First-principles data

vacancy-ordered double perovskite Cs2I6Zr, biaxial ε∥ = -0.8%, (001) plane | PBEsol | volume 42.2 Å³ per atom
rock-salt InN [Fm-3m], biaxially strained by +2.4% in the (001) plane, cell otherwise fixed | PW91 | theoretical band gap 0.00 eV; vs expt.: unstrained InN (phase not stated): band gap = 0.7 eV (approximate, revised value)
orthorhombic AlMn2O4 [Imma] | CHGNet 0.3.0 (machine-learned potential) | lowest optical phonon at the zone centre (negative if imaginary) -213.4 cm⁻¹
monoclinic ordered PbCdS1.75Se0.25 [Cm], +1.2% [001] uniaxial strain | PBEsol | energy relative to the unstrained cell 0.123 meV/atom | uniaxial stress, positive in tension 0.213 GPa